DFT results

## amorphous InGaZnO4 with 6.9 OH/nm², reaction Ru(EtCp)2 → Ru(EtCp)* + EtCp* (Ru(EtCp)2 = bis(ethylcyclopentadienyl)ruthenium), 1.16 nm² cell
optB88-vdW//r2SCAN+rVV10 results
remark: r2SCAN+rVV10 missed its lab check on barriers; crowded by its periodic images; one patch of a glass that a learned potential made; the saddle covers only part of the step; the slab has a lower form
barrier height measured from the adsorbed state: 2.22 eV
transition-state level, with the zero of energy at the separated reactants: 0.80 eV

## amorphous Si3N4 with surface densities of 4.3 NH2 and 4.3 NH per nm², dicarbonyl(cyclopentadienyl)cobalt adsorbed, 1.16 nm² cell
HSE06-D3(BJ)//r2SCAN+rVV10 results
remark: not checked against measurements; one patch of a glass that a learned potential made; the slab has a lower form
ΔE_ads for the molecularly adsorbed state (negative = stable): -0.81 eV